Calculated properties

Compound, Case, Functional, Remark, Ground-state QTAIM charge of P [e], "Q_Bader of P (final state, incl. core-hole charge) [e]", Core-hole-induced increase in the adsorbate's Bader electron count (overestimates CT)
"bare cubic TaN(100), distorted", "P atom (bonded to N and 2 Ta of the surface) of reacted PCl3 (split into P (on N and Ta) and 3 × Cl (on Ta)), coverage 0.65 per nm²", r2SCAN on r2SCAN+rVV10 geometries, "the thin slab distorts; the surface is metastable, as it has a lower form; other products may be lower", 0.07, -0.24, 1.32